DFT results

Calculations on GaAl(BO3)2 in R-3 (temperature: 300) with r²SCAN yield a lattice thermal conductivity along c at 300 K by the Boltzmann equation in r2SCAN of 19.52 W/(m K).
With HSE06, we obtain for CuGe3SbSe5 in P3m1 a calculated band gap of 0.5 eV.
With Boltzmann equation in r²SCAN+U, we obtain for pyrochlore Lu2V2O7 (temperature: 300) a mean width of the phonons, as a share of their frequency, in r2SCAN+U at 300 K of 14.1 %.
With G0W0 with the Bethe-Salpeter equation (from r²SCAN), we obtain for Pb4Hf3TiO12 in Pm (remark: only a floor, since the binding energy is only a ceiling) a calculated optical gap by G0W0 and the Bethe-Salpeter equation of 3.88 eV.
With r²SCAN, we obtain for Sn2GeO6 in P42/mnm a bulk modulus of 220 GPa.
With r²SCAN, we obtain for the (100) face of K4HgGa12Sb4P6 in I-43m a surface energy of 0.7 J/m2.
With AMSET (on r²SCAN's bands), we obtain for chalcopyrite GaAlN2 (wavelength: 193, thickness: 2000, diameter: 80, bias: 5, gap: HSE06, bands: semilocal) a mobility of electrons in the photodiode of 1029.9 cm²/(V s) and a mobility of holes in the photodiode of 68.1 cm²/(V s).
Calculations on Ba2AgBiTi4O12 in Amm2 with r²SCANh, of the electrons alone, at long wavelengths yield a birefringence of 0.103 and a refractive index of 2.256.